RPBE//r2SCAN+rVV10 predicts that the reaction S(surface) + O2(g) → 2 O(surface) + 1/2 S2(g) on oxygen-modified ML MoS2 (8.6 S/nm² replaced, each by 2 O) (periodic surface cell, 1.40 nm² in area) (remark: not checked against measurements; a rebuilt layer, which a real surface needn't reach) has a ΔEr averaged over coverage from 0 to this value of -1.30 eV.

LDA gives antipolar Hf0.5Zr0.5O2 (orthorhombic, Pbca, No. 61) with cation-site occupancies of 6.25% La and 6.25% Al and a compensating O-site vacancy fraction of 3.12% (no applied stress, one SQS realization with cell contents Hf14Zr14La2Al2O62) (remark: not checked against measurements) a minimum pseudocubic lattice parameter of 5.008 Å, a second-longest pseudocubic lattice parameter of 5.060 Å and a longest pseudocubic lattice constant of 5.146 Å.

scalar-relativistic MP2 gives an isolated system of one neutral lead atom and one neutral bismuth atom (vs. Ecm, classical scattering on the repulsive part of V(r), lowest state found) (remark: not checked against measurements) a σm at 100 eV of 6.42 Å² and a σm at 300 eV of 4.33 Å².

PBEsol on rescaled r2SCAN geometries predicts that an unsupported (100) film with a thickness of 0.66 nm, made of cubic CoSi (cobalt monosilicide) (#198) (thickness: 12 atomic layers, both terminations: Co/Si, cut 0.87 Å above the next Co/Si layer, top-face adsorbate: H (ordered, 5.2 atoms/nm²), T: 300 K, current: in-plane <100> axis of higher conductance) (remark: not checked against measurements) has a ballistic conductance per unit width for a Fermi level shift of -0.2 eV of 2.11 G₀/nm, a ballistic conductance per unit width for a Fermi level shift of -0.1 eV of 2.92 G₀/nm, a ballistic conductance per unit width for a Fermi level shift of +0.1 eV of 3.93 G₀/nm and a ballistic conductance per unit width for a Fermi level shift of +0.2 eV of 2.87 G₀/nm.

HSE06 (partly with r2SCAN force constants) + T-matrix and Boltzmann transport predicts that the Zr_Si defect in zincblende GeSi (ordered structure, neutral charge state, off-center Zr, defect concentration 1×10²⁰ cm⁻³) (remark: the same calculation in r2SCAN missed its lab check; from a small supercell, whose images affect the defect strongly; the real, disordered material conducts heat much less well) has a mean phonon-defect scattering rate at 0.5 THz (mass perturbation only) of 0.0073 ns⁻¹, a mean phonon-defect scattering rate at 1 THz (mass perturbation only) of 0.14 ns⁻¹, a mean phonon-defect scattering rate at 1.5 THz (mass perturbation only) of 0.94 ns⁻¹, a mean phonon-defect scattering rate at 2 THz (mass perturbation only) of 5.7 ns⁻¹, a mean phonon-defect scattering rate at 3 THz (mass perturbation only) of 38 ns⁻¹ and a mean phonon-defect scattering rate at 4 THz (mass perturbation only) of 17 ns⁻¹.

RPBE//rev-vdW-DF2 gives a layer of adsorbed CH3O on β-Mo2N(001) with mixed Mo/N termination (slab area 1.08 × 10⁻¹⁴ cm² per cell) (remark: not checked against measurements; the surface itself rearranges; a forced packing, past saturation) a ΔEf per adsorbate at θ = 12.0 nm⁻² (ref. CH4(g), H2O(g), H2(g)) of 1.84 eV and a ΔEf per adsorbate at θ = 13.0 nm⁻² (ref. CH4(g), H2O(g), H2(g)) of 2.22 eV.

transition-state theory on r2SCAN+rVV10 gives the reaction C5HF6O2* + H2O → Hhfac + OH* at a full inhibitor layer of hexafluoroacetylacetone (enol) (bound by Hhfac → C5HO2F6* + ½ H2; 2.0 per nm²) on bare W(110) (1.48 nm² cell, gas at 10 Pa) (remark: this method missed its lab check on layers' densities and losses) a log10 of the site-normalized net reaction rate in s⁻¹ at 150 °C, with competing channels neglected of -29.3, a log10 of the site-normalized net reaction rate in s⁻¹ at 250 °C, with competing channels neglected of -21.5, a log10 of the site-normalized net reaction rate in s⁻¹ at 350 °C, with competing channels neglected of -16.8 and a log10 of the site-normalized net reaction rate in s⁻¹ at 450 °C, with competing channels neglected of -13.4.

r2SCAN+rVV10 gives a 5-atom Ni nanocluster on the CH3-capped Si(111) surface, one CH3 per top Si atom (lowest-energy 2D structure, lying flat) (remark: may include a change of the surface itself; an atom lies within the surface; the flat form isn't level) a closest Ni···Ni contact within the cluster of 2.56 Å, a distance to the nearest surface H atom of 1.73 Å, a net atomic charge summed over the cluster, Bader method of -1.72 e, a Σm_Hirshfeld over the cluster atoms (spin only) of 0.0 μB and a cluster–substrate binding energy excluding the relaxation of the detached cluster (positive = bound) of 13.05 eV.

DD-PBE0 on HSE06 geometries predicts that Mg on Sn's site in rutile SnO2 (P42/mnm) (charge -1, spin 1/2, about Cs symmetry, nucleus: Sn with 6 O at 2.01 to 2.14 Å, 2.14 Å from the atom with the most spin) (remark: the isotropic part lacks core polarization) has an isotropic ¹¹⁹Sn hyperfine coupling constant A_iso of 137 MHz and an A_dip(¹¹⁹Sn) (A∥ = A_iso + 2A_dip) of 5.51 MHz.

HSE06 on r2SCAN geometries predicts that a Zn atom (bonded to 4 O; to 5 O without the defect; 2.39 Å from the defect) at an O vacancy (charge +2; the missing O was bonded to 2 In and 2 Zn; nearest metals Zn at 2.4 Å, In at 2.4 Å, In at 2.4 Å, Zn at 2.9 Å and Zn at 3.4 Å) in amorphous In-Ga-Zn-O (In:Ga:Zn = 1:1:4) (remark: such values missed their lab check; a learned potential made the glass) has a QCC C_Q for Zn-67 of 15.4 MHz.

DLPNO-CCSD(T)/CBS//B3LYP-D4 plus ωB97M-V/SMD solvation predicts that Si–N bond cleavage by F⁻ in the silicon nitride cluster model Si(NH2)F2-NH2 in aqueous solution (1 M etchant, 3 more waters treated explicitly, associative channel) (remark: this method missed its lab check) has a G(TS4) − G(separated reactants) for Si–F bond formation at 25 °C of 33.8 kJ mol⁻¹, a ΔG(separated reactants → adduct Int4) at 25 °C of -8.9 kJ mol⁻¹, a free energy of the fifth transition state (hydrogen transfer) with respect to the isolated reactants at 25 °C of -3.8 kJ mol⁻¹, a free energy of intermediate 5 (adduct) at 25 °C with respect to the separated reactants of -12.4 kJ mol⁻¹, a Gibbs energy of the sixth transition state relative to the separated reactants (H transfer, 25 °C) of 5.9 kJ/mol and a free energy of the sixth intermediate, an adduct, with respect to the isolated reactants at 25 °C of 3.5 kJ mol⁻¹.

ωB97M-V//ωB97X-D3(BJ) predicts that the gas-phase dissociative ionization e⁻ + Me2S2 → CH3SSCH2 + H⁺ + 2 e⁻ (parent molecule: dimethyl disulfide) (remark: not checked against measurements) has a thermochemical threshold at 0 K of 17.49 eV.